r²SCAN run on Ca8AgGa2 (No. 12) finished: ε″ (interband, 3 eV) = 5.2, ε″ (interband, 5 eV) = 3.0
r²SCAN run on HfZrCuIn (P4mm) finished: ε″ (interband, 0.5 eV) = 76, ε″ (interband, 0.75 eV) = 61, ε″ (interband, 1 eV) = 40, ε″ (interband, 1.25 eV) = 29, ε″ (interband, 1.5 eV) = 27, ε″ (interband, 2 eV) = 14
r²SCAN run on CaPt8P2 (No. 12) finished: ε″ (interband, 3 eV) = 12, ε″ (interband, 5 eV) = 6.7
r²SCAN run on Fe3Co (No. 74) finished: ε″ (interband, 3 eV) = 17, ε″ (interband, 5 eV) = 5.6
r²SCAN run on Sr3In2Ga2 (No. 12) finished: ε″ (interband, 3 eV) = 8.0, ε″ (interband, 5 eV) = 4.7
r²SCAN run on BaMgGa2 (No. 11) finished: ε″ (interband, 3 eV) = 16, ε″ (interband, 5 eV) = 4.6
r²SCAN run on Pt9AgGa2 (P4/mmm) finished: ε″ (interband, 3 eV) = 13, ε″ (interband, 5 eV) = 5.7
r2SCAN+rVV10 run on La3Y3ScSe8 (R-3m) finished: ε″ (interband, 0.5 eV) = 16, ε″ (interband, 0.75 eV) = 10, ε″ (interband, 1 eV) = 3.9, ε″ (interband, 1.25 eV) = 1.8, ε″ (interband, 1.5 eV) = 1.2, ε″ (interband, 2 eV) = 2.3